Within r2SCAN+D3(BJ)-ATM, AlYN$_{2}$(010) (Pna2$_{1}$) (3.5 Å film) is found to have a surface formation energy of 1.51 J m⁻².
Within HSE06, In$_{2}$Hf(010) (Cmmm) (13.5 Å film) (remark: doubtful: it includes the strain energy of another functional's geometry) is found to have a surface formation energy of 1.19 J m⁻².
MoTa(100) (P4/nmm) (4.8 Å film) was studied in PBEsol, where its surface formation energy equals 3.52 J m⁻².
MoFe$_{2}$(10-10) (P6$_{3}$/mmc) (4.0 Å film) was studied in EAM (force field), where its surface formation energy equals 2.17 J m⁻².